compound	space group	system	functional	remark	result
monoclinic ordered Sc$_{0.5}$Ga$_{0.25}$Al$_{0.25}$N	P2/m	Cd$_{\mathrm{Al}}$ defect, 1 out of 4	DFT-r2SCAN	-	substitution energy 5.50 eV
Rb2CaBr4	C2/m	S substituting for Br (next to 2 Ca), 1 in 20	r2SCAN+D3(BJ)-ATM	doubtful: it includes the strain energy of another functional's geometry	substitution energy 2.71 eV
AlTa$_4$C$_3$ MAX phase	-	W$_{\mathrm{Ta}}$ defect (3-fold site), 12.5% W substitution	DFT-HSE06	-	density of states within about 0.4 eV of the Fermi level 0.284 states/eV per atom
Cs2TaSBr5	I4mm	Cl(Br) (site 2 of 2), sublattice concentration 1/20	DFT-r2SCAN	-	lattice constant a 7.530 Å; lattice constant c 11.12 Å; mean distance from the doped site to its nearest neighbour 2.393 Å; change in volume per atom -0.363 %
tetragonal Zn$_3$CoTi$_4$	P4/mmm	(110) surface plane, t$_{film}$ = 6.4 Å	DFT-HSE06	doubtful: it includes the strain energy of another functional's geometry	surface energy 1.41 J/m2
trigonal GeSi$_3$C$_3$Sn	P3m1	P$_{\mathrm{Si}}$ defect (site 2 of 6), 5.56% P substitution	HSEsol	-	density of states within about 0.4 eV of the Fermi level 0.086 states/eV per atom
CdHg4S2Se3	Imm2	(100) surface, 8.5 Å film	HISS	-	ionization potential 6.28 eV
cubic Ir$_2$Ba	P4$_3$32	Si$_{\mathrm{Ir}}$ defect, 1 out of 16	DFT-PBEsol	-	substitution energy -1.19 eV